the reaction BH3* + I* → BH2* + HI* on Mo(321) precovered with 6.3 I per nm², 1.11 nm² cell by optB88-vdW//rev-vdW-DF2 (remark: the same calculation in rev-vdW-DF2 missed its lab check on clean surfaces' barriers; the barrier may be too high, as the path starts above the reactants' lowest state; the layer rearranges into a higher form than its reference, and a lower one may exist) -> E_act vs. separately adsorbed reactants 2.31 eV, ΔE_a,app (covered − clean), with gas-phase reference states 1.25 eV
reaction Ir(MeCp)(cod)* + O* → Ir(MeCp)* + cyclo[CH(O)CH2CH2CHCHCH2CH2CH]* on Ir(111) precovered with 5.0 O per nm², 1.61 nm² cell, cod: 1,5-cyclooctadiene by rev-vdW-DF2 (remark: this method missed its lab check on clean surfaces' barriers; DFT didn't follow the whole path) -> E_act vs. separately adsorbed reactants 2.32 eV
reaction NH₃* + F* → NH₂* + HF* on Rh(111) precovered with 11.9 F per nm², simulation cell of 1.01 nm² in the surface plane by RPBE//rev-vdW-DF2 (remark: the barrier may be too high, as the path starts above the reactants' lowest state; the saddle has no imaginary mode on a rigid slab) -> E_act vs. separately adsorbed reactants 1.37 eV